First-principles data

In2GaAlO6 [R3, #146], -3% biaxial strain in the (0001) plane; PBEsol; lattice constant a 5.053 Å; lattice constant c 13.94 Å; density 6.826 g/cm³; mean distance to the nearest neighbour 1.930 Å; shortest distance from Al to its first shell of neighbours 1.866 Å; longest distance from Al to its first shell of neighbours 1.968 Å
YCrO3 [R-3c, #167], -0.5% biaxial strain in the (0001) plane; PBE; lattice constant a 5.443 Å; lattice constant c 12.89 Å; density 5.692 g/cm³; mean distance to the nearest neighbour 2.019 Å; shortest distance from Y to its first shell of neighbours 2.215 Å; longest distance from Y to its first shell of neighbours 2.215 Å [expt.: unstrained YCrO3 (Pnma): density 5780 kg/m³]
WSe3 [P-421m, #113], -1.6% biaxial strain in the (001) plane; PBE+D3(BJ); lattice constant a 11.61 Å; lattice constant c 3.877 Å; density 5.348 g/cm³; mean distance to the nearest neighbour 2.310 Å; shortest distance from W to its first shell of neighbours 2.267 Å; longest distance from W to its first shell of neighbours 2.438 Å
GaAl5P3As3 [P3m1, #156], at 4 GPa; r2SCAN; lattice constant a 3.883 Å; lattice constant c 19.03 Å; density 3.490 g/cm³; mean distance to the nearest neighbour 2.362 Å; shortest distance from Al to its first shell of neighbours 2.336 Å; longest distance from Al to its first shell of neighbours 2.418 Å
Zr2WGe6 [C222]; PBEsol; lattice constant a 4.992 Å; lattice constant b 8.712 Å; lattice constant c 6.871 Å; density 8.915 g/cm³; mean distance to the nearest neighbour 2.669 Å; shortest distance from Ge to its first shell of neighbours 2.654 Å
CdZnO2 [P3m1]; PBE; lattice constant a 3.430 Å; lattice constant c 5.678 Å; density 6.021 g/cm³; mean distance to the nearest neighbour 2.044 Å; shortest distance from Cd to its first shell of neighbours 2.178 Å; longest distance from Cd to its first shell of neighbours 2.222 Å
MgZnGe2O6 [R3, #146], +1.5% biaxial strain in the (0001) plane; PBEsol; lattice constant a 5.044 Å; lattice constant c 13.70 Å; density 5.463 g/cm³; mean distance to the nearest neighbour 1.918 Å; shortest distance from Zn to its first shell of neighbours 2.002 Å; longest distance from Zn to its first shell of neighbours 2.002 Å
SnPb4Si [P3m1], at 3 GPa; PBE; lattice constant a 4.574 Å; lattice constant c 23.34 Å; density 7.664 g/cm³; mean distance to the nearest neighbour 2.789 Å; shortest distance from Sn to its first shell of neighbours 2.724 Å; longest distance from Sn to its first shell of neighbours 2.928 Å